First-principles data

PBE0-D3(BJ)/SMD//B3LYP-D4 predicts that hydrolytic Si–N scission mediated by aqueous HF in a Si(NHSiH₃)₂F-NHSiH₃ cluster representing silicon nitride (microsolvated by 3 extra waters, 1 mol/L etchant, associative route) (remark: this method missed its lab check; another of the molecules may react from a side branch more easily; ωB97M-V's Si-N barriers are far below those from measured etch rates) has a Gibbs energy barrier at 25 °C (largest rise from the reactants or any minimum reached first) of 56.9 kJ/mol. PBE0-D3(BJ)/SMD//B3LYP-D4 gives the oxidation of the Si–Sn bond in the SiGeSn cluster model SiF₃-SnH₃ by HO₂⁻ in water (3 further explicit waters, etchant at 1 mol/L, a third alternative to the lowest path found, multistep oxidation) (remark: this method missed its lab check; rough, as a constrained structure stands in for a saddle) a Gibbs energy barrier at 25 °C (largest rise from the reactants or any minimum reached first) of 34.3 kJ/mol. r2SCAN-D4/SMD//B3LYP-D4 gives the aqueous cleavage of the Si-O bond of Si(OH)2-O in the ring Si(OH)2O(SiH2O)2 (a cluster model of strained SiO2) by HF with H3PO4 (3 further explicit waters, etchant at 1 mol/L, its parts already together, associative path) (remark: this method missed its lab check) a Gibbs energy barrier at 25 °C (largest rise from the reactants or any minimum reached first) of 45.9 kJ/mol and a log10 of the Eyring rate per bond in s⁻¹ (25 °C, 1 mol/L of preassociated etchant) of 4.7. ωB97M-V/C-PCM//B3LYP-D4 gives the Si(SiH₃)₂(OH)-H + H₂SO₅ reaction (aqueous Si-H oxidation, cluster model of Si) (explicit solvation +3 H2O, 1 M etchant, components pre-bound, alternative to the lowest path located, one-step oxidation) (remark: this method missed its lab check; probably too high, as this functional overestimates saddles with a long O-O bond) a Gibbs energy barrier at 25 °C (largest rise from the reactants or any minimum reached first) of 133.0 kJ/mol. ωB97M-V/C-PCM//B3LYP-D4 predicts that HF-induced splitting of Zr(OH)₃-OZr(OH)₃ (ZrO₂ model cluster) at its Zr–O bond under aqueous conditions (with 4 more explicit water molecules and 1 mol dm⁻³ etchant, entering group attaches to the metal first, not the most favourable route found) (remark: this method missed its lab check; the metal has fewer neighbors than in many solids, so may react far more easily than its film; the metal may hold too few waters; ωB97M-V's barriers on metals are below measured ones; forms with a further bridge, which can be much lower, were left out) has a Gibbs energy barrier at 25 °C (largest rise from the reactants or any minimum reached first) of 67.3 kJ/mol. ωB97M-V/SMD//B3LYP-D4 gives the aqueous cleavage of the Si-O bond of Si-OH at a bridgehead of the cage Si(OSiH2O)3SiH (a cluster model of SiO2) by H3PO4 (3 further explicit waters, etchant at 1 mol/L, associative path) (remark: this method missed its lab check) a Gibbs energy barrier at 25 °C (largest rise from the reactants or any minimum reached first) of 63.2 kJ/mol, a log10 of the Eyring rate per bond in s⁻¹ (25 °C, 1 mol/L of etchant) of 1.7 and a log10 of the second-order Eyring rate constant per bond in L mol⁻¹ s⁻¹ (25 °C, dilute limit) of 1.7. ωB97M-V/C-PCM//B3LYP-D4 predicts that the aqueous cleavage of the Si-N bond of SiF3-NHSi(CH3)3 (a cluster model of SiCN) by H3PO4 (3 further explicit waters, etchant at 1 mol/L, an alternative to the lowest path found, associative path) (remark: this method missed its lab check; rough, as a constrained structure stands in for a saddle; ωB97M-V's Si-N barriers are far below those from measured etch rates) has a Gibbs energy barrier at 25 °C (largest rise from the reactants or any minimum reached first) of 68.0 kJ/mol. ωB97M-V/C-PCM//B3LYP-D4 predicts that the aqueous oxidation of the Si-Ge bond of SiH(GeH3)2-GeH3 (a cluster model of SiGe) by H2O2 with HF (3 further explicit waters, etchant at 1 mol/L, its parts already together, multistep oxidation) (remark: this method missed its lab check; ωB97M-V's barriers for Ge and SiGe are far above those from measured etch rates) has a Gibbs energy barrier at 25 °C (largest rise from the reactants or any minimum reached first) of 149.9 kJ/mol and a log10 of the Eyring rate per bond in s⁻¹ (25 °C, 1 mol/L of preassociated etchant) of -13.5. PBE0-D3(BJ)/SMD//B3LYP-D4 predicts that the aqueous cleavage of the Si-H bond of SiH(CH3)2-H (a cluster model of hydrogen-rich SiC or SiCO) by HF (3 extra explicit H2O, [etchant] = 1 M, direct route, no adduct) (remark: this method missed its lab check) has a Gibbs energy barrier at 25 °C (largest rise from the reactants or any minimum reached first) of 104.7 kJ/mol and a log10 of the Eyring rate per bond in s⁻¹ (25 °C, 1 mol/L of etchant) of -5.6. PBE0-D3(BJ)/SMD//B3LYP-D4 predicts that Si–O bond cleavage in the low-k organosilicate cluster model Si(CH₃)₂(OH)–OSi(OH)₃ by two HF molecules in aqueous solution (microsolvated by 3 additional H2O, c(preassociated etchant) = 1 mol/L, associative path) (remark: this method missed its lab check) has a Gibbs energy barrier at 25 °C (largest rise from the reactants or any minimum reached first) of 68.4 kJ/mol and a log10 of the Eyring rate per bond in s⁻¹ (25 °C, 1 mol/L of preassociated etchant) of 0.8. LC-ωPBE-D3(BJ)/SMD//B3LYP-D4 gives the aqueous oxidation of the Si-Si bond of Si(OH)3-SiH2OH (a cluster model of silicon) by H2O2 (3 further explicit waters, etchant at 1 mol/L, an alternative to the lowest path found, multistep oxidation) (remark: this method missed its lab check) a Gibbs energy barrier at 25 °C (largest rise from the reactants or any minimum reached first) of 114.9 kJ/mol. ωB97M-V/C-PCM//B3LYP-D4 predicts that the wet chemical oxidation of the Si-Ge bond in SiGe (cluster model SiH₂(GeH₃)-GeH₃) by aqueous HOCl (+3 explicit H2O, 1 M etchant, 1-step oxidation) (remark: this method missed its lab check; only the oxidant's O transfer was searched, and its Cl transfer may be much faster; ωB97M-V's barriers for Ge and SiGe are far above those from measured etch rates) has a Gibbs energy barrier at 25 °C (largest rise from the reactants or any minimum reached first) of 121.2 kJ/mol and a log10 of the Eyring rate per bond in s⁻¹ (25 °C, 1 mol/L of etchant) of -8.4. LC-ωPBE-D3(BJ)/SMD//B3LYP-D4 predicts that the aqueous cleavage of the Si-Si bond of SiH(OSiH3)2-SiH3 (a cluster model of silicon's native oxide) by OH⁻ with N(CH3)4⁺ (microsolvated by 3 additional H2O, c(preassociated etchant) = 1 mol/L, associative path) (remark: this method missed its lab check) has a Gibbs energy barrier at 25 °C (largest rise from the reactants or any minimum reached first) of 31.4 kJ/mol and a log10 of the Eyring rate per bond in s⁻¹ (25 °C, 1 mol/L of preassociated etchant) of 7.3. ωB97M-V/C-PCM//B3LYP-D4 gives H₃PO₄-induced splitting of Sn(OH)F₂-OSn(OH)₃ (SnO₂ model cluster) at its Sn–O bond under aqueous conditions (3 additional explicit water molecules, 1 M etchant, pathway in which the metal first binds the incoming group) (remark: this method missed its lab check; rough, as its top isn't a saddle; the metal has fewer neighbors than in many solids, so may react far more easily than its film; the metal may hold too few waters; ωB97M-V's barriers on metals are below measured ones; forms with a further bridge, which can be much lower, were left out) a Gibbs energy barrier at 25 °C (largest rise from the reactants or any minimum reached first) of 51.8 kJ/mol and a log10 of the Eyring rate per bond in s⁻¹ (25 °C, 1 mol/L of etchant) of 3.7. DLPNO-CCSD(T)/CBS//B3LYP-D4 plus ωB97M-V/SMD solvation predicts that the aqueous-phase reaction of HF, with H₃O⁺, on GeH₃-H that breaks its Ge-H bond (extra explicit H2O: 3, etchant: 1 mol/L, preassociated, pathway: direct, no adduct) (remark: this method missed its lab check; ωB97M-V's barriers for Ge and SiGe are far above those from measured etch rates) has a Gibbs energy barrier at 25 °C (largest rise from the reactants or any minimum reached first) of 147.5 kJ/mol and a log10 of the Eyring rate per bond in s⁻¹ (25 °C, 1 mol/L of preassociated etchant) of -13.0. ωB97M-V/SMD//B3LYP-D4 predicts that Si(CH₃)(OH)₂–CH₃ + H₃O⁺(aq) (Si–C acid hydrolysis, low-k OSG cluster model) (3 more waters included explicitly, 1 mol dm⁻³ etchant, proceeds dissociatively) (remark: this method missed its lab check; probably too high, as the hydronium must stay beside the bond) has a Gibbs energy barrier at 25 °C (largest rise from the reactants or any minimum reached first) of 161.9 kJ/mol, a log10 of the Eyring rate per bond in s⁻¹ (25 °C, 1 mol/L of etchant) of -15.6 and a log10 of the second-order Eyring rate constant per bond in L mol⁻¹ s⁻¹ (25 °C, dilute limit) of -15.6. LC-ωPBE-D3(BJ)/SMD//B3LYP-D4 predicts that the aqueous cleavage of the Si-N bond of Si(NHSiH3)2(NH2)-NHSiH3 (a cluster model of silicon nitride) by OH⁻ with N(CH3)4⁺ (3 further explicit waters, etchant at 1 mol/L, its parts already together, associative path) (remark: this method missed its lab check; ωB97M-V's Si-N barriers are far below those from measured etch rates) has a Gibbs energy barrier at 25 °C (largest rise from the reactants or any minimum reached first) of 47.5 kJ/mol and a log10 of the Eyring rate per bond in s⁻¹ (25 °C, 1 mol/L of preassociated etchant) of 4.5. r2SCAN-D4/SMD//B3LYP-D4 gives the aqueous cleavage of the Ga-N bond of GaCl2(H2O)-NH2 (a cluster model of GaN) by HF (3 further explicit waters, etchant at 1 mol/L, a path on which the metal first binds the new group) (remark: this method missed its lab check; the metal has fewer neighbors than in many solids, so may react far more easily than its film; the metal may hold too few waters; ωB97M-V's barriers on metals are below measured ones) a Gibbs energy barrier at 25 °C (largest rise from the reactants or any minimum reached first) of 38.4 kJ/mol and a log10 of the Eyring rate per bond in s⁻¹ (25 °C, 1 mol/L of etchant) of 6.1. ωB97M-V/SMD//B3LYP-D4 predicts that the aqueous cleavage of the Hf-O bond of Hf(OH)3-OY(OH)2(H2O) (a cluster model of doped or mixed HfO2) by HCl (3 further explicit waters, etchant at 1 mol/L, its parts already together, a path on which the metal first binds the new group) (remark: this method missed its lab check; the metal has fewer neighbors than in many solids, so may react far more easily than its film; the metal may hold too few waters; ωB97M-V's barriers on metals are below measured ones; forms with a further bridge, which can be much lower, were left out) has a Gibbs energy barrier at 25 °C (largest rise from the reactants or any minimum reached first) of 64.3 kJ/mol and a log10 of the Eyring rate per bond in s⁻¹ (25 °C, 1 mol/L of preassociated etchant) of 1.5. ωB97M-V/SMD//B3LYP-D4 predicts that the aqueous cleavage of the Si-O bond of Si(OH)2F-OSiH3 (a cluster model of SiO2) by two HF (3 further explicit waters, etchant at 1 mol/L, its parts already together, a second alternative to the lowest path found, associative path) (remark: this method missed its lab check) has a Gibbs energy barrier at 25 °C (largest rise from the reactants or any minimum reached first) of 49.9 kJ/mol. DLPNO-CCSD(T)/CBS//B3LYP-D4 plus ωB97M-V/SMD solvation predicts that the aqueous oxidation of the Si-H bond of SiH3-H by ClO⁻ (3 further explicit waters, etchant at 1 mol/L, an alternative to the lowest path found, one-step oxidation) (remark: this method missed its lab check; only the oxidant's O transfer was searched, and its Cl transfer may be much faster) has a Gibbs energy barrier at 25 °C (largest rise from the reactants or any minimum reached first) of 89.8 kJ/mol. r2SCAN-D4/SMD//B3LYP-D4 predicts that Si–Si bond scission by OH⁻ in water for the silicon model cluster Si(OH)₃–SiH(SiH₃)₂ (microsolvated by 3 extra waters, 1 mol/L etchant, associative route) (remark: this method missed its lab check) has a Gibbs energy barrier at 25 °C (largest rise from the reactants or any minimum reached first) of 55.2 kJ/mol and a log10 of the Eyring rate per bond in s⁻¹ (25 °C, 1 mol/L of etchant) of 3.1. PBE0-D3(BJ)/SMD//B3LYP-D4 gives silicon oxidation by aqueous H₂O₂ in the cluster approximation (Si-Si bond of SiH₂(SiH₃)-SiH₃) (with 2 extra water molecules treated explicitly, 1 mol L⁻¹ etchant, oxidation via a multistep mechanism) (remark: this method missed its lab check) a Gibbs energy barrier at 25 °C (largest rise from the reactants or any minimum reached first) of 122.0 kJ/mol and a log10 of the Eyring rate per bond in s⁻¹ (25 °C, 1 mol/L of etchant) of -8.6. PBE0-D3(BJ)/SMD//B3LYP-D4 gives In–O bond cleavage in InCl₂(H₂O)-OIn(OH)₂(H₂O) (a cluster model of In₂O₃) by H₂O₂ in aqueous solution with the reagent's O–O bond left intact (3 additional explicit water molecules, 1 M etchant, pathway in which the metal first binds the incoming group) (remark: this method missed its lab check; the metal has fewer neighbors than in many solids, so may react far more easily than its film; the metal may hold too few waters; ωB97M-V's barriers on metals are below measured ones; forms with a further bridge, which can be much lower, were left out) a Gibbs energy barrier at 25 °C (largest rise from the reactants or any minimum reached first) of 34.3 kJ/mol and a log10 of the Eyring rate per bond in s⁻¹ (25 °C, 1 mol/L of etchant) of 6.8. ωB97M-V/C-PCM//B3LYP-D4 gives aqueous-phase HF₂⁻ attack cleaving the Ti–N linkage of the TiF₃-NHTi(OH)₃ cluster representing an oxidized titanium nitride surface (3 additional explicit water molecules, 1 M etchant, pathway in which the metal first binds the incoming group) (remark: this method missed its lab check; the metal has fewer neighbors than in many solids, so may react far more easily than its film; the metal may hold too few waters; ωB97M-V's barriers on metals are below measured ones; forms with a further bridge, which can be much lower, were left out) a Gibbs energy barrier at 25 °C (largest rise from the reactants or any minimum reached first) of 49.2 kJ/mol and a log10 of the Eyring rate per bond in s⁻¹ (25 °C, 1 mol/L of etchant) of 4.2. PBE0-D3(BJ)/SMD//B3LYP-D4 predicts that the water-induced splitting of the Si–N linkage of Si(OH)₃-NHSiH₃ (a molecular model of silicon nitride) in aqueous media (+2 explicit H2O, pure H2O, associative) (remark: this method missed its lab check; ωB97M-V's Si-N barriers are far below those from measured etch rates) has a Gibbs energy barrier at 25 °C (largest rise from the reactants or any minimum reached first) of 85.3 kJ/mol and a log10 of the Eyring rate per bond in s⁻¹ (25 °C, in pure water) of -2.1. ωB97M-V/SMD//B3LYP-D4 gives the aqueous oxidation of the Si-Si bond of SiF-Si at a corner of a ten-atom cage cut from silicon and capped with H, as on a (111) face (a cluster model of silicon) by peracetic acid with HF (nonconcerted oxidation, 3 additional explicit H₂O, 1 M preformed etchant complex) (remark: this method missed its lab check) a Gibbs energy barrier at 25 °C (largest rise from the reactants or any minimum reached first) of 85.7 kJ/mol and a log10 of the Eyring rate per bond in s⁻¹ (25 °C, 1 mol/L of preassociated etchant) of -2.2. ωB97M-V/C-PCM//B3LYP-D4 gives HCl-induced splitting of GeH(SiH₃)₂-OH (SiGe model cluster) at its Ge–O bond under aqueous conditions (microsolvated by 3 additional H2O, c(preassociated etchant) = 1 mol/L, associative path) (remark: this method missed its lab check) a Gibbs energy barrier at 25 °C (largest rise from the reactants or any minimum reached first) of 18.7 kJ/mol and a log10 of the Eyring rate per bond in s⁻¹ (25 °C, 1 mol/L of preassociated etchant) of 9.5. PBE0-D3(BJ)/SMD//B3LYP-D4 gives the attack of aqueous F⁻, accompanied by NH₄⁺, that breaks the Si–Si bond of the Si cluster model Si(SiH₃)₃-SiH₃ (extra explicit H2O: 3, etchant: 1 mol/L, preassociated, pathway: direct, no adduct) (remark: this method missed its lab check) a Gibbs energy barrier at 25 °C (largest rise from the reactants or any minimum reached first) of 143.9 kJ/mol and a log10 of the Eyring rate per bond in s⁻¹ (25 °C, 1 mol/L of preassociated etchant) of -12.4. PBE0-D3(BJ)/SMD//B3LYP-D4 gives the aqueous oxidation of the Ge-Si bond of Ge(OH)-Si at a corner of a ten-atom cage cut from silicon and capped with H, as on a (111) face, with Si elsewhere (a cluster model of SiGe) by peracetic acid (3 additional explicit waters, etchant concentration 1 mol L⁻¹, via a stepwise oxidation mechanism, not the lowest route located) (remark: this method missed its lab check; ωB97M-V's barriers for Ge and SiGe are far above those from measured etch rates) a Gibbs energy barrier at 25 °C (largest rise from the reactants or any minimum reached first) of 71.0 kJ/mol. ωB97M-V/SMD//B3LYP-D4 gives the wet chemical oxidation of the In-Sb bond in InSb (cluster model InCl₂(H₂O)-SbH₂) by aqueous H₂O₂ (3 further explicit waters, etchant at 1 mol/L, a second alternative to the lowest path found, multistep oxidation) (remark: this method missed its lab check; rough, as a constrained structure stands in for a saddle; a closed shell was kept, though an open one is lower; probably too high, as this functional overestimates saddles with a long O-O bond; the metal has fewer neighbors than in many solids, so may react far more easily than its film; the metal may hold too few waters; ωB97M-V's barriers on metals are below measured ones) a Gibbs energy barrier at 25 °C (largest rise from the reactants or any minimum reached first) of 128.8 kJ/mol. r2SCAN-D4/SMD//B3LYP-D4 predicts that HCl-induced splitting of Y(OH)F(H₂O)-OY(OH)₂(H₂O) (Y₂O₃ model cluster) at its Y–O bond under aqueous conditions (3 additional explicit water molecules, 1 M pre-associated etchant, alternative to the lowest pathway found, incoming group binds to the metal first) (remark: this method missed its lab check; the metal has fewer neighbors than in many solids, so may react far more easily than its film; the metal may hold too few waters; ωB97M-V's barriers on metals are below measured ones; forms with a further bridge, which can be much lower, were left out) has a Gibbs energy barrier at 25 °C (largest rise from the reactants or any minimum reached first) of 53.6 kJ/mol.